Task: estimate the rev-vdW-DF2 result for TiMoS2Te2 (P-6m2) (+1.5% biaxial strain in the (0001) plane).
Answer: volume 22.1 Å³ per atom

Q: What does PET-OMat-S (machine-learned potential) give for LaPt4CuGa2 (R-3m)?
A: The volume is 17.8 Å³ per atom.